Formula	Symmetry	Theory	Remark	Formation energy [eV/atom]
AgNi2Sn	P63/mmc, #194	r²SCAN	-	0.1
ordered ZrIn0.5Al0.5	P4/mmm, #123	r²SCAN	-	-0.5
GaNbPt	F-43m, #216	RPA@r²SCAN	-	-0.6
AsLaMn	P4/nmm, #129	LDA	doubtful: it includes the strain energy of another functional's geometry	-0.6
Ti3Pt2Ga	P4/mmm	LDA	-	-0.8
Ni5PtSn2	I4/mmm, #139	LAK	-	-0.1
chalcopyrite BCuS2	-	r²SCAN+D3(BJ)	-	-0.5
ordered GaAs0.75Sb0.25	I-42m, #121	BEEF-vdW	-	-0.3